Computed values

PBEsol predicts that AlGaP$_2$Te$_4$Se$_4$ (P1) (uniaxially strained by +1% along [100], zero transverse strain) has an orientationally averaged effective hole mass (harmonic average) of 0.339 m0, an energy relative to the unstrained structure of 0.543 meV atom⁻¹ and a uniaxial normal stress (compression negative) of 0.664 GPa. rMS-RPBEl predicts that the scandium yttrium gallium nitride Sc$_3$YGaN$_5$ (Imm2) (remark: doubtful: the cell isn't fully relaxed) has an orientationally averaged effective hole mass (harmonic average) of 0.429 m0.